Calculations on a single Mn adatom on hydroxylated monoclinic HfO2(-111), with 2.3 terminal OH and 2.3 bridging OH per nm² (unreacted with the surface) with HSE06+D3(BJ)//r2SCAN+rVV10 (remark: the same calculation in r2SCAN+rVV10 missed its lab check) yield an Eb = E_slab + E_atom − E_slab+atom of 0.99 eV.

Calculations on an O atom (bonded to 2 In and 2 Zn; 3.09 Å from the defect) at an O vacancy (charge 0; the missing O was bonded to 1 In and 3 Zn; nearest metals Zn at 1.5 Å, Zn at 1.7 Å, Zn at 1.8 Å, In at 2.8 Å and In at 2.9 Å) in amorphous In-Zn oxide (In:Zn = 1:2) with LAK on r2SCAN geometries (remark: such values missed their lab check; a learned potential made the glass) yield an oxygen-17 quadrupolar coupling C_Q of -3.77 MHz.

With HSE06-D3(BJ)//r2SCAN+rVV10 with a CCSD(T) cluster correction, we obtain for the etch step (*O)2SiF2 + HCl(g) + NH3(g) → (*O)SiClF2 + *OH + NH3(g) (HCl breaking the Si-O back bond, with NH3 as the proton's relay) on α-quartz SiO2(0001) slab at a geminal hydroxyl coverage of 9.7 OH/nm² (1.44 nm² cell) (remark: r2SCAN+rVV10 missed its lab check on barriers; a higher saddle may lie on the way; the saddle covers only a later part of the step; the saddle covers only part of the step) a reverse barrier from the adsorbed products of 0.27 eV.

Calculations on a substrate-free ZrO2 film 6 cation layers thick, cut parallel to the (001) plane of the antipolar Pbca crystal (indexed on a 10.1 × 5.3 × 5.1 Å cell, bare, doped with 2 La for Zr and 1 O vacancy per 53 Å² cell, dopants in the second cation layer) with PBEsol on r2SCAN+rVV10 geometries (remark: the same calculation in r2SCAN+rVV10 missed its lab check; the doped film is only metastable with the dopants in the middle) yield a segregation energy E_seg relative to the centre of the film (negative if favourable) of -0.662 eV per La.

With PBE0-D3(BJ) on r2SCAN+rVV10 geometries, we obtain for one H2O molecule in LaAlO3 in the amorphous state (at one cell's lowest site, centred 2.41 Å from the nearest atom of the undisturbed glass, closest contact H to O 1.53 Å) (remark: not checked against measurements; a learned potential made the glass; for the intact gas, which may also react with the glass) an incorporation energy E_inc (free-gas reference, negative means bound) of -1.12 eV.

With HSE06 on r2SCAN geometries, we obtain for substitutional Si on the P site at the P-core 30° Shockley partial in cubic gallium(III) phosphide (space group F-43m) (Burgers vector 1/6⟨112⟩, line along ⟨110⟩, glide plane (111), core structure: glide set, with its core atoms paired along the line, one defect per 15.4 Å of line) (remark: the same calculation in r2SCAN missed its lab check in Si; includes the potential of a charged line, which depends on the cell) a binding energy to the dislocation (positive = attractive) at a Fermi level 0.36 eV above the VBM of 0.86 eV and a binding energy to the dislocation (positive = attractive) at a Fermi level 1.34 eV above the VBM of 0.86 eV.

With optB86b-vdW on r2SCAN geometries, we obtain for W_{i} migration in cubic hafnium monocarbide (space group Fm-3m) (remark: not checked against measurements) a migration barrier in all three dimensions of 0.99 eV and a transition-state solution energy of W, highest saddle, vs. elemental bulk W of 11.11 eV.

Calculations on acac adsorbed on Al/Cu-terminated η2-CuAl(001) (axes b < c < a) (acac: acetylacetonate) with rev-vdW-DF2 yield a net charge of the adsorbed species by Bader analysis of -1.06 e, a work function change upon adsorption at one adsorbate per 1.23 nm² of -0.72 eV and a wavenumber of the stiffest harmonic adsorbate mode of 3109 cm⁻¹.

With r2SCAN+rVV10//rev-vdW-DF2, we obtain for the CH3CCCCH2 adsorbate on the RhAl(110) slab with mixed Al–Rh termination and a pre-existing Al adlayer of 15.8 atoms/nm² (1.01 nm² cell) (remark: the same calculation in rev-vdW-DF2 missed its lab check on clean surfaces; the surface itself rearranges) a formation energy with CH4(g) and H2(g) as reference states of 7.13 eV and an adsorption energy penalty vs. the clean surface (positive = weaker binding) of 0.72 eV.

Calculations on one impact of a neutral 5 eV H atom on rearranged form of bare β-Si3N4(0001) (incident along the normal, on a line that passes 1.78 Å from N 0.8 Å below the top and 0.46 Å from Si 1.9 Å below the top, slab at 0 K, depths below the host's highest atom, negative above it) with r2SCAN molecular dynamics (remark: one trajectory, not a mean) yield a kinetic energy of the impinging particle at a simulation time of 0.3 fs of 5.06 eV, a kinetic energy of the impinging particle at a simulation time of 2.3 fs of 5.09 eV, a kinetic energy of the impinging particle at a simulation time of 4.3 fs of 4.98 eV, a kinetic energy of the impinging particle at a simulation time of 6.4 fs of 4.23 eV, a kinetic energy of the impinging particle at a simulation time of 8.7 fs of 0.78 eV and a kinetic energy of the impinging particle at a simulation time of 10 fs of 2.10 eV.

With rev-vdW-DF2, we obtain for an ordered monolayer of the alcohol C12H26O (R-OH → RO* + ½ H2, R = dodecyl) on clean silver (111) surface (5.56 molecules per nm², 2 per cell) a number of gauche defects in the tails of 0 per cell, an average number of bonds to the surface of 3 per molecule and a bond length ⟨r(O_mol–Ag_surf)⟩ of 2.31 Å.

Calculations on a pair made of an interstitial F atom and a Si-site vacancy in 4H-silicon carbide (space group P63mc) (on the hexagonal site of Si, net spin 0 μB at charge +1 and 1 μB at charge 0) with DFT (r2SCAN) (remark: the same atoms are lower as another defect; the spin is unsure; such values missed their lab check) yield a reorganisation energy λ for q = +1, starting at the q = 0 equilibrium geometry of 0.19 eV, a Huang–Rhys factor in charge state +1, starting from the geometry of charge state 0 of 3.1, an effective mode energy in charge state +1, one-dimensional +1/0 configuration coordinate of 43 meV, a reorganisation energy λ for q = 0, starting at the q = +1 equilibrium geometry of 0.21 eV, a Huang–Rhys factor in charge state 0, starting from the geometry of charge state +1 of 3.4 and an effective mode energy in charge state 0, one-dimensional +1/0 configuration coordinate of 46 meV.